DFT results

Compound & System & Method & Remark & Result \\
\hline
a free-standing (011) film of 8 cation layers cut from polar orthorhombic (Pca21) HfO2 & polar axis c, with 2 × (O replaced by 2 F) on each face per 37 Å² cell & r2SCAN+rVV10 & not checked against measurements & layer-averaged bond length for cation layer 7 (layer 1 at the positive polar face) 2.113 Å; layer-averaged bond length for cation layer 8 (layer 1 at the positive polar face) 2.046 Å \\
unsupported 8-cation-layer Hf₀.₅Zr₀.₅O₂ (1̄01) slab cleaved from the monoclinic P21/c phase & alternating Hf/Zr planes, 1 extra O in peroxide form per face per 35 Å² cell & r2SCAN+rVV10 & not checked against measurements & mean nearest-neighbor cation–anion distance in cation layer 7 from the face with higher E_vac 2.152 Å; mean nearest-neighbor cation–anion distance in cation layer 8 from the face with higher E_vac 2.054 Å \\